First-principles data

formula  symmetry  system  functional  remark  result
tetragonal YSi2TaO8  I-4  neutral silicon vacancy (V_Si) (site 1 of 2), 24-atom cell, from the pure elements  WC  doubtful: it includes the strain energy of another functional's geometry  E_f 13.73 eV
Mo3WSe6Te2  -  free-standing 2D crystal  r2SCAN  -  electron effective mass m* 0.50 m0
orthorhombic Ga2Al2P3As  Pmm2  neutral gallium-on-aluminum antisite (Ga_Al), 32-atom cell  PBE  -  mean outward relaxation of the nearest neighbours around the defect 0.006 Å; largest host-atom relaxation distance 0.009 Å
monoclinic CaBrCl  P2/m  (110) surface plane, 10.6 Å film  r2SCAN  -  calculated band gap 5.16 eV
wurtzite AlAs  P63mc  (10-10) surface plane, 6.9 Å film  PBEsol  -  surface formation energy 0.70 J m-2
monoclinic Ga2Al3  C2/m  -  PBE+D3  doubtful  electronic DOS in a window of about ±0.4 eV centered on the Fermi energy 0.371 states/eV per atom
monoclinic Cd3InGaGeO8  Cm  -  MACE-MPA-0 (machine-learned potential)  doubtful: the cell and its end members may not have kept one structure  mixing energy relative to Cd3In2GeO8 and Cd3Ga2GeO8 in the Cm structure 20.62 meV per atom
rhombohedral MgZnSi2O6  R3  -  PBE  -  volume per atom 9.2 Å3/atom
triclinic GeC3Si16  P1  -  PBE  -  average bond length from C to its 4 closest atoms 2.000 Å
Pb2ZrTiO6  P4mm  Bi substituting for Pb (site 2 of 2), 1 in 8  MACE-MPA-0 (machine-learned potential)  -  substitution energy E_sub 0.54 eV
rhombohedral NiCoO2  R-3m  -  TPSS  -  electronic DOS in a window of about ±0.4 eV centered on the Fermi energy 0.463 states/eV per atom
HfSnSe4  C2/m  sheet, 2 layers  vdW-DF-C09  -  valence band maximum below the vacuum level 5.87 eV
trigonal TiWC  P3m1  -  LDA  doubtful: it includes the strain energy of another functional's geometry  E_f -0.53 eV/atom
InGaO2  -  free-standing 2D crystal  HSE06  doubtful  electron affinity (EA) 6.31 eV
hexagonal NiSe  P63/mmc  (10-10) surface, 9.5 Å film  r2SCAN  -  electronic DOS in a window of about ±0.2 eV centered on the Fermi energy 0.628 states/eV per atom
rhombohedral MgPb3Se4  R-3m  neutral lead vacancy (V_Pb) (site 2 of 2), 32-atom cell, from the pure elements  PBE  -  E_f 2.07 eV